When SnGeSi4N8 (Pm, no. 6) is calculated with DFT-PBEsol, the volume is 11.7 Å^3/atom.
When Bi3Se3O (P6_3/m, no. 176) is calculated with OFR2 (remark: doubtful: it includes the strain energy of another functional's geometry), the ΔH_f is -0.51 eV atom⁻¹.